Computed values

According to HISS, the N_Si defect in β-Si3N4 [P6_3/m, no. 176] (net spin 0 μB at charge -1 and 1 μB at charge -2) (remark: such values missed their lab check) has an emission FWHM at 0 K for electron capture in charge state -1 of 0.70 eV and an emission FWHM at 0 K for hole capture in charge state -2 of 0.76 eV.
According to harmonic transition-state theory on r2SCAN+rVV10//rev-vdW-DF2, the reaction Si2H6* → SiH3SiH2* + H* on Si-terminated tetragonal MoSi2(112) precovered with 4.0 N(CH3)2 per nm² (1.24 nm² cell) (remark: the same calculation in rev-vdW-DF2 missed its lab check on clean surfaces' barriers; the barrier may be too high, as the path starts above the reactants' lowest state; the saddle is mainly another motion than the bond's breaking) has a log10(k_1/s⁻¹), forward step, T = 200 °C of 0.3, a log10(k_1/s⁻¹), forward step, T = 300 °C of 2.1, a log10(k_1/s⁻¹), forward step, T = 400 °C of 3.4, a log10 k_b (s⁻¹ per site, unit coverages) at 300 °C of -0.6 and a log10(reaction probability per collision from the gas) at 300 °C, site blocking by the layer ignored of -10.4.
According to r2SCAN on r2SCAN+rVV10 geometries, the reaction Al-O + CH3OH → Al-OCH3 + H-O of one molecule with one Al-O bond in a-Al2O3 (mean over 3 typical bonds) (remark: the same calculation in r2SCAN+rVV10 missed its lab check on reaction energies; a learned potential made the glass; the search is unsure in glasses with a metal; many such bonds gave no path; at some sites the attacked bond doesn't fully break; at some sites it includes a lasting rearrangement of the glass) has a net reaction energy E_rxn (reference: molecule in vacuum and empty glass matrix, negative values favorable) of 3.69 eV.
At the r2SCAN+rVV10 with HSE06 band edges level, Ti on Al's site in In3AlAs4 [P-43m] (an ordered alloy) (remark: spin-orbit coupling matters here, and is left out; less sure for a partly filled d or f shell; this method missed its lab check) shows a (0/+1) donor level above the valence band of 0.80 eV and a donor ionization energy (0/+1) of 0.24 eV.